Computed values

| formula | system | theory | result |
|---|---|---|---|
| third transition state in the aqueous cleavage of the Sn-O bond of Sn(OH)3-OGa(OH)2(H2O) (a cluster model of an oxide of In, Ga, Zn or Sn, such as IGZO or ITO) by HF with H3O⁺ | 3 further explicit waters, etchant at 1 mol/L, its parts already together, a path on which the metal first binds the new group; at this point: Sn-O breaks | B3LYP-D4/C-PCM | Sn–O_LG distance (LG: leaving group) 2.903 angstrom; imag. freq. (abs. value) 80 cm-1 |
| SnF3-OSn(OH)3 (SnO2 cluster model) + HF + H3O⁺ at TS1 of aqueous Sn-O bond cleavage | 3 further explicit waters, etchant at 1 mol/L, its parts already together, a path on which the metal first binds the new group; at this point: Sn-F forms and H transfer | B3LYP-D4/C-PCM | Sn–O_LG distance (LG: leaving group) 2.181 angstrom; imag. freq. (abs. value) 72 cm-1; internuclear distance of the nascent Sn–F bond 2.586 angstrom; angle of the bond being formed to the leaving-group bond 68 deg |